Computed values

Crystal & System & Functional & Remark & Result \\
\hline
clean TiN(100) & reaction [C4H4N]* + Ru(tmm)(CO)3 → [C4H4N]Ru(tmm)(CO)2* + CO (Ru(tmm)(CO)3 = tricarbonyl(trimethylenemethane)ruthenium) at a full inhibitor layer of pyrrole (bound by pyrrole → C4H4N* + ½ H2; 3.9 per nm²), 1.78 nm² cell, gas at 10 Pa & transition-state theory on rev-vdW-DF2//r2SCAN+rVV10 & not checked against measurements; a higher saddle may lie on the way; from a constrained structure, not a true saddle; its electronic state is in doubt; with estimated vibrations & k_B T² d ln k/dT for the reaction from the adsorbed state at 250 °C 2.61 eV; lg(k/s⁻¹) for the reaction starting from the adsorbed state, 250 °C -12.0 \\
non-crystalline Si₃N₄ with 4.3 surface NH₂ and 4.3 surface NH per square nanometer & reaction [C5H7O2]* + Mo(CO)6 → [C5H7O2]Mo(CO)5* + CO at a full inhibitor layer of acetylacetone (enol) (bound by Hacac + NH2* → C5H7O2* + NH3; 3.4 per nm²), 1.16 nm² cell, gas at 10 Pa & transition-state theory on HSE06-D3(BJ)//r2SCAN+rVV10 & not checked against measurements; its edge-sharing tetrahedra may be unusually reactive; one patch of a glass that a learned potential made; the slab has a lower form; with estimated vibrations & k_B T² d ln k/dT for the reaction from the adsorbed state at 250 °C 1.16 eV; lg(k/s⁻¹) for the reaction starting from the adsorbed state, 250 °C 1.9; base-10 logarithm of the reverse rate coefficient in s⁻¹ at 250 °C 9.3; log10 of the reactive sticking coefficient at 250 °C -10.7 \\
Mo(110) (clean surface) & reaction AlEt3 → AlEt2* + Et* (AlEt3 = triethylaluminium) at a full inhibitor layer of (dimethylamino)trimethylsilane (bound by SiMe3(NMe2) → SiC5H14N* + ½ H2; 2.0 per nm²), 1.54 nm² cell, gas at 10 Pa & transition-state theory on rev-vdW-DF2//r2SCAN+rVV10 & not checked against measurements; the inhibitors move aside, over an unknown barrier; with estimated vibrations & k_B T² d ln k/dT for the reaction from the adsorbed state at 250 °C 0.21 eV; lg(k/s⁻¹) for the reaction starting from the adsorbed state, 250 °C 11.0; base-10 logarithm of the reverse rate coefficient in s⁻¹ at 250 °C 3.6; log10 of the reactive sticking coefficient at 250 °C -1.1 \\
amorphous SiO₂ surface with an OH density of 4.1 nm⁻² & reaction O-H* + Mo(MeCp)(CO)2(NO) → O-Mo(CO)2(NO)* + MeCpH (Mo(MeCp)(CO)2(NO) = dicarbonyl(methylcyclopentadienyl)(nitrosyl)molybdenum), 1.45 nm² cell, gas at 10 Pa & transition-state theory on HSE06-D3(BJ)//r2SCAN+rVV10 & r2SCAN+rVV10 missed its lab check on sticking probabilities; one patch of a glass that a learned potential made; the slab has a lower form & k_B T² d ln k/dT for the reaction from the adsorbed state at 250 °C 1.85 eV; lg(k/s⁻¹) for the reaction starting from the adsorbed state, 250 °C -3.6; base-10 logarithm of the reverse rate coefficient in s⁻¹ at 250 °C 4.4; log10 of the reactive sticking coefficient at 250 °C -11.1 \\